Calculations on Mg2Cd2HgS5 (No. 160) with PBEsol yield a min. optical phonon freq. at Γ (imag. as negative) of 24.04 cm⁻¹.

With MACE-MPA-0+D3(BJ) (machine-learned potential), we obtain for Sb2SeTe2 (No. 6) a min. optical phonon freq. at Γ (imag. as negative) of 51.33 cm⁻¹.

Calculations on LiAgSe (No. 4) with PET-OMat-S (machine-learned potential) yield a min. optical phonon freq. at Γ (imag. as negative) of 20.28 cm⁻¹.

With SevenNet-l3i5+D3(BJ) (machine-learned potential), we obtain for SnPtS2Se2 (No. 6) a min. optical phonon freq. at Γ (imag. as negative) of 71.29 cm⁻¹.

With PBEsol, we obtain for Hf2CoAuSn2 (No. 160) a min. optical phonon freq. at Γ (imag. as negative) of 87.41 cm⁻¹.

Calculations on LiSbSe2 (P4/nmm) with PBE+D3 yield a min. optical phonon freq. at Γ (imag. as negative) of 20.30 cm⁻¹.

With r2SCAN, we obtain for YTaC2 (R-3m) a min. optical phonon freq. at Γ (imag. as negative) of 127.6 cm⁻¹.

With MACE-MPA-0 (machine-learned potential), we obtain for Ni2AlAs (Pmc21) a min. optical phonon freq. at Γ (imag. as negative) of 105.1 cm⁻¹.

With LDA, we obtain for TiBrCl (P4/nmm) a min. optical phonon freq. at Γ (imag. as negative) of 25.41 cm⁻¹.

Calculations on Hf3CN2 (P6322) with PBEsol yield a min. optical phonon freq. at Γ (imag. as negative) of 129.7 cm⁻¹.

Calculations on In3NPAs (P3m1) with MACE-MPA-0 (machine-learned potential) yield a min. optical phonon freq. at Γ (imag. as negative) of 44.35 cm⁻¹.

With MACE-MPA-0 (machine-learned potential), we obtain for W2MoSi6 (No. 69) a min. optical phonon freq. at Γ (imag. as negative) of 118.1 cm⁻¹.